First-principles data

With r2SCAN+U, we obtain for nickel gallium oxide (NiGa₂O₄) (No. 74) a ρ of 6.16 g/cm^3 and an energy relative to competing phases of 6 meV/atom.
Calculations on the (110) surface of ZrP2 (I4/mcm) (sites: 2) with the study of adsorption in the RPA (on RPBE's orbitals and structures) yield a RPA energy of atop CO relative to its most stable non-atop site of -0.32 eV.
Calculations on ordered Cu₂Cd₀.₅Zn₀.₅GeO₄ (No. 13) with DFT (r2SCAN) yield an enthalpy of formation of -1.23 eV per atom.
With DFT (r2SCAN), we obtain for gadolinium iridium silicide (Gd₂Ir₃Si) (No. 166) a V/N of 17.5 A^3/atom.
With DFT (r2SCAN), we obtain for the (102) surface of LaAg35 (P4/mmm) a surface energy per unit area of 1.00 J/m².
With DFT (r2SCAN), we obtain for thallium lead telluride (TlPb₁₅Te₁₆) (No. 229) a ρ of 7.98 g/cm^3, an energy relative to competing phases of 9 meV/atom, a cohesive energy of 3.00 eV per atom and a density of states at the Fermi energy of 0.22 per eV per atom.
With hybrid DFT (HSE06), we obtain for Mg₂ScSbN₄ (No. 13) a calculated minimum direct band gap of 3.59 eV and a calculated E_gap with SO coupling of 3.60 eV.
With DFT (r2SCAN), we obtain for ScHfGe (P4/nmm) a ρ of 8.01 g/cm^3, an energy relative to competing phases of 79 meV/atom, a cohesive energy of 5.45 eV per atom and a density of states at the Fermi energy of 0.55 per eV per atom.
With hybrid DFT (HSE06), we obtain for barium beryllium tantalum oxide (Ba₅BeTa₂₄O₆₆) (No. 1) a calculated band gap of 4.92 eV.
Calculations on Ga₈Ti₈O₂₇S (No. 1) with hybrid DFT (HSE06) yield a V/N of 11.9 A^3/atom.
Calculations on NiSi₅P₄ (No. 82) with HSE06 with spin-orbit coupling yield an Eg,dir − Eg (HSE06+SOC) of 0.63 eV and an Eg(HSE06) − Eg(HSE06+SOC) of 0.01 eV.
With DFT-PBEsol, we obtain for K₂Co₃Ga₁₃ intermetallic (No. 51) a net magnetization of 0.00 μB/atom.
With DFT (r2SCAN), we obtain for the (103) face of TaZn₂Ga intermetallic (No. 139) a surface energy per unit area of 1.38 J/m².
Calculations on Pb3CdRu4O14 (R-3m) with r2SCAN+U yield an enthalpy of formation of -1.15 eV per atom.
Calculations on Nb2PtC (P63/mmc) with DFT (r2SCAN) yield a ρ of 11.39 g/cm^3, an energy relative to competing phases of 112 meV/atom, a cohesive energy of 7.14 eV per atom and a density of states at the Fermi energy of 0.77 per eV per atom.
Calculations on a neutral oxygen vacancy (V_O) in CsAlO(TeO₃) (No. 62) (O-rich conditions) with DFT (r2SCAN) yield a formation energy of 2.64 eV.